Computed values

crystal; case; method; remark; shortest non-bonded adsorbate H to surface Hf distance [angstrom]; maximum adsorption-induced Ru–C bond length change [angstrom]; largest change in C–C bond distance upon adsorption [angstrom]
(benzene)(1,3-cyclohexadiene)ruthenium adsorbed on amorphous HfO2 with 6.7 OH per nm²; molecularly adsorbed at 0.84 per nm²; r²SCAN+rVV10; one small patch, and a learned potential made the glass; 2.83; 0.057; -0.013